Simulation summary

formula, symmetry, system, functional, remark, result
zinc-blende gallium(III) phosphide, F-43m, "defect pair of an O dopant on a P site and a Te dopant on a P site (OP–TeP), charge +1, spin 1/2, about C1 symmetry, nucleus: Ga with 4 P at 2.36 Å, 3.87 Å from the atom with the most spin, the lower in isotropic coupling's size of 2 such", hybrid DFT (HSE06), this charge is never the stable one, integrated spin magnetization in the atom's Voronoi volume 0.022 electrons; local s-channel spin population (PAW-sphere projection) 0.007 electrons; site-projected net spin of p character (PAW sphere) 0.009 electrons; d contribution to the site's PAW-sphere spin magnetisation 0.004 electrons
4H-silicon carbide, P63mc, "Au dopant on a Si site (AuSi), 4H polytype, charge +1, spin 1, on the hexagonal site of Si, about Cs symmetry, nucleus: Si with 4 C at 1.86 to 1.89 Å, 3.78 Å from the atom with the most spin, mean of 2 alike", r2SCAN on HSE06 geometries, the ground state is unsure, integrated spin magnetization in the atom's Voronoi volume 0.010 electrons
cassiterite (stannic oxide), -, "defect pair of a Ga dopant on a Sn site and a Ta dopant on a Sn site (GaSn–TaSn), charge +1, spin 1/2, about Cs symmetry, nucleus: Sn with 6 O at 2.05 to 2.09 Å, 4.86 Å from the atom with the most spin, mean of 2 alike", DD-PBE0 on HSE06 geometries, -, integrated spin magnetization in the atom's Voronoi volume 0.000 electrons
diamond-cubic germanium, -, "defect pair of substitutional B and substitutional S (BGe–SGe), at the measured lattice, charge 0, spin 1/2, about Cs symmetry, nucleus: Ge with 4 Ge at 2.44 to 2.45 Å, 3.95 Å from the atom with the most spin", r2SCAN on HSE06 geometries, -, integrated spin magnetization in the atom's Voronoi volume 0.038 electrons